Simulation summary

compound, space group, case, functional, remark, density of states within about 0.2 eV of the Fermi energy [states/eV per atom]
Pt-Ni-Cu compound PtNiCu3, Imm2, "(110) surface plane, 4.2 Å slab", r2SCAN meta-GGA, -, 0.864
CsCl-type VTc, -, "(110) surface plane, 10.6 Å slab", r2SCAN meta-GGA, -, 0.656
Ba-Ga compound BaGa5, -, "(10-10) surface slab, t ≈ 8 Å, outermost Ga atoms replaced with Au", r2SCAN meta-GGA, doubtful, 0.474
yttrium bismuth selenide (Y5Bi4Se), I4/m, "(100) surface plane, 19.4 Å slab", r2SCAN+D3(BJ)-ATM+SOC, doubtful, 0.320